G0W0 with the Bethe-Salpeter equation (from r²SCAN) gives Rb3Ga4AsBr12 [I23, cubic] a calculated optical gap by G0W0 and the Bethe-Salpeter equation of 4.69 eV, an energy of the lowest direct exciton by G0W0 and the Bethe-Salpeter equation of 4.69 eV and a calculated binding energy of the exciton that the optical gap counts of 0.78 eV.
G0W0 with the Bethe-Salpeter equation (from r²SCAN) predicts that Si2PF11 [P3m1, trigonal] (remark: estimated for the indirect exciton, with the direct one at 8.26 eV) has a calculated optical gap by G0W0 and the Bethe-Salpeter equation of 7.77 eV.
G0W0 with the Bethe-Salpeter equation (from r²SCAN) gives Na5Sr4Nb7O24 [R3, rhombohedral] a calculated optical gap by G0W0 and the Bethe-Salpeter equation of 4.00 eV, an energy of the lowest direct exciton by G0W0 and the Bethe-Salpeter equation of 4.02 eV and a calculated binding energy of the exciton that the optical gap counts of 0.74 eV.
G0W0 with the Bethe-Salpeter equation (from r²SCAN) predicts that Zn2SbBF4 [P2_12_12_1, orthorhombic] (remark: estimated for the indirect exciton, with the direct one at 3.91 eV) has a calculated optical gap by G0W0 and the Bethe-Salpeter equation of 3.77 eV.
G0W0 with the Wannier-Mott model (from r²SCAN) gives NaGaOSe [P6_3/m, hexagonal] (remark: with the binding by the Wannier-Mott model) a calculated optical gap by G0W0 and the Bethe-Salpeter equation of 4.38 eV.
G0W0 with the Bethe-Salpeter equation (from r²SCAN) gives titanite (CaTiSiO5) [C2/c, monoclinic] (remark: estimated for the indirect exciton, with the direct one at 4.35 eV) a calculated optical gap by G0W0 and the Bethe-Salpeter equation of 4.28 eV.
G0W0 with the Wannier-Mott model (from r²SCAN) gives Sr2LuIn3O8 [Pmn2_1, orthorhombic] (remark: with the binding by the Wannier-Mott model) a calculated optical gap by G0W0 and the Bethe-Salpeter equation of 4.15 eV.
G0W0 with the Bethe-Salpeter equation (from r²SCAN) predicts that CrO3 [Ama2, orthorhombic] has a calculated optical gap by G0W0 and the Bethe-Salpeter equation of 2.39 eV, an energy of the lowest direct exciton by G0W0 and the Bethe-Salpeter equation of 2.47 eV and a calculated binding energy of the exciton that the optical gap counts of 1.55 eV. As measured, it has an optical gap of 2.0 eV.
G0W0 with the Bethe-Salpeter equation (from r²SCAN) gives NaPdPCl6 [P-1, triclinic] a calculated optical gap by G0W0 and the Bethe-Salpeter equation of 2.16 eV, an energy of the lowest direct exciton by G0W0 and the Bethe-Salpeter equation of 2.20 eV and a binding energy of the lowest singlet exciton on G0W0's levels of 1.99 eV.
G0W0 with the Bethe-Salpeter equation (from r²SCAN) predicts that beta-CaB4O7 (remark: estimated for the indirect exciton, with the direct one at 9.74 eV) has a calculated optical gap by G0W0 and the Bethe-Salpeter equation of 9.36 eV.
G0W0 with the Bethe-Salpeter equation (from r²SCAN) predicts that ZnWO4 [P2/c] has a calculated optical gap by G0W0 and the Bethe-Salpeter equation of 4.11 eV, an energy of the lowest direct exciton by G0W0 and the Bethe-Salpeter equation of 4.11 eV and a calculated binding energy of the exciton that the optical gap counts of 0.46 eV.